Computed values

Calculations on CoAgCu2 (R3m) with EAM (force field) yield a stiffness matrix element C44 of 28.52 GPa, a VRH Poisson's ratio of 0.382, a speed of sound (longitudinal, polycrystalline) of 4.325 km s⁻¹, a polycrystalline transverse sound velocity of 1.889 km s⁻¹ and a ΘD (elastic) of 268.1 K. With PET-OMat-S (machine-learned potential), we obtain for Ti2TaSn (P4/mmm) a stiffness matrix element C44 of 79.84 GPa, a VRH Poisson's ratio of 0.303, a speed of sound (longitudinal, polycrystalline) of 4.771 km s⁻¹, a polycrystalline transverse sound velocity of 2.537 km s⁻¹ and a ΘD (elastic) of 320.2 K. With PET-MAD-S 1.6 (machine-learned potential), we obtain for Ti5SbP2 (I4/mcm) a stiffness matrix element C44 of 78.93 GPa and a VRH Poisson's ratio of 0.227. With PET-MAD-S 1.6 (machine-learned potential), we obtain for HfTaNb2C4 (R3m) a stiffness matrix element C44 of 194.3 GPa, a VRH Poisson's ratio of 0.242, a speed of sound (longitudinal, polycrystalline) of 6.410 km s⁻¹, a polycrystalline transverse sound velocity of 3.740 km s⁻¹ and a ΘD (elastic) of 547.0 K. Calculations on CaZnGa3 (I-4m2) with PET-OMAD-S (machine-learned potential) yield a stiffness matrix element C44 of 30.31 GPa, a VRH Poisson's ratio of 0.285, a speed of sound (longitudinal, polycrystalline) of 4.183 km s⁻¹, a polycrystalline transverse sound velocity of 2.292 km s⁻¹ and a ΘD (elastic) of 286.3 K. Calculations on InZnVF6 (P312) with PET-OMat-S (machine-learned potential) yield a stiffness matrix element C44 of 10.33 GPa, a VRH Poisson's ratio of 0.336, a speed of sound (longitudinal, polycrystalline) of 3.633 km s⁻¹, a polycrystalline transverse sound velocity of 1.805 km s⁻¹ and a ΘD (elastic) of 233.8 K. With SevenNet-l3i5 (machine-learned potential), we obtain for Mg2MnPd3 (P-3m1) (remark: not the ground state) a stiffness matrix element C44 of 15.60 GPa, a VRH Poisson's ratio of 0.433, a speed of sound (longitudinal, polycrystalline) of 4.122 km s⁻¹, a polycrystalline transverse sound velocity of 1.414 km s⁻¹ and a ΘD (elastic) of 190.7 K. Calculations on LaNiPt3Ga6 (P-6m2) with SevenNet-0 (machine-learned potential) yield a stiffness matrix element C44 of 25.05 GPa, a Γ-point frequency of the computational cell's topmost phonon branch of 182.9 cm⁻¹, an energy relative to the composition-weighted average of LaPt4Ga6 and LaNi4Ga6 in their P-6m2 forms of -11.93 meV/atom, a VRH Poisson's ratio of 0.414, a speed of sound (longitudinal, polycrystalline) of 3.706 km s⁻¹ and a polycrystalline transverse sound velocity of 1.418 km s⁻¹. Calculations on TiTa8 (I4/mmm) with EAM (force field) yield a stiffness matrix element C44 of 82.88 GPa, a VRH Poisson's ratio of 0.340, a speed of sound (longitudinal, polycrystalline) of 4.156 km s⁻¹, a polycrystalline transverse sound velocity of 2.049 km s⁻¹ and a ΘD (elastic) of 261.4 K. As measured, CuInS2 (I-42d) has a Debye temperature of 264 K (bulk). With PET-OMat-S (machine-learned potential), we obtain for chalcopyrite CuInS2 (I-42d) a stiffness matrix element C44 of 36.30 GPa, a VRH Poisson's ratio of 0.330, a speed of sound (longitudinal, polycrystalline) of 4.586 km s⁻¹, a polycrystalline transverse sound velocity of 2.311 km s⁻¹ and a ΘD (elastic) of 276.5 K. Calculations on Fe4CoGa (P4/mmm) with PET-OMat-S (machine-learned potential) yield a stiffness matrix element C44 of 100.9 GPa, a VRH Poisson's ratio of 0.285, a speed of sound (longitudinal, polycrystalline) of 5.218 km s⁻¹, a polycrystalline transverse sound velocity of 2.859 km s⁻¹ and a ΘD (elastic) of 416.8 K. Calculations on Al2BPAs2 (P3m1) with PET-OMat-S (machine-learned potential) yield a stiffness matrix element C44 of 40.57 GPa, a VRH Poisson's ratio of 0.269, a Vickers hardness (empirical model) of 6.688 GPa, a speed of sound (longitudinal, polycrystalline) of 6.344 km s⁻¹, a polycrystalline transverse sound velocity of 3.566 km s⁻¹ and a ΘD (elastic) of 438.8 K. Calculations on Zr2TiGa2 (P4/mbm) with PET-OMat-S (machine-learned potential) yield a stiffness matrix element C44 of 93.59 GPa, a VRH Poisson's ratio of 0.260, a speed of sound (longitudinal, polycrystalline) of 5.499 km s⁻¹, a polycrystalline transverse sound velocity of 3.130 km s⁻¹ and a ΘD (elastic) of 387.4 K. Calculations on Co3AuSn2 (P-3m1) with MACE-MPA-0 (machine-learned potential) yield a stiffness matrix element C44 of 40.26 GPa, a VRH Poisson's ratio of 0.361, a speed of sound (longitudinal, polycrystalline) of 4.270 km s⁻¹, a polycrystalline transverse sound velocity of 1.991 km s⁻¹ and a ΘD (elastic) of 272.1 K. Calculations on AgIn3P2Te2 (P-4m2) with PET-MAD-S 1.6 (machine-learned potential) yield a stiffness matrix element C44 of 23.88 GPa and a VRH Poisson's ratio of 0.333. Calculations on VNi (P4/nmm) with PET-OMat-S (machine-learned potential) yield a stiffness matrix element C44 of 97.83 GPa and a VRH Poisson's ratio of 0.350.